{"formula": "B2 TiCo", "xc": "vdW-DF2", "Ti spin moment [μ_B]": 0.03, "Co spin moment [μ_B]": 1.01}
{"formula": "Magnéli phase Ti4O7", "xc": "rev-vdW-DF2", "Ti spin moment [μ_B]": 0.24}
{"formula": "TiFe", "sg": "Pm-3m, #221", "xc": "HSE06+D3", "Ti spin moment [μ_B]": 1.25, "Fe spin moment [μ_B]": 2.60}
{"formula": "rhombohedral TiF3", "sg": "R-3c, #167", "xc": "r2SCAN+U", "Ti spin moment [μ_B]": 0.72}
{"formula": "β-Ti3Au", "sg": "Pm-3n, #223", "xc": "vdW-DF2", "Ti spin moment [μ_B]": 0.00}
{"formula": "TiAu2", "sg": "I4/mmm, #139", "xc": "revPBE", "Ti spin moment [μ_B]": 0.52}
{"formula": "TiCoSn", "sg": "F-43m", "xc": "RPBE", "Ti spin moment [μ_B]": 0.30, "Co spin moment [μ_B]": 0.36}
{"formula": "Ti5Ge3", "sg": "P63/mcm", "xc": "DFT-PBE", "Ti spin moment [μ_B]": 0.00}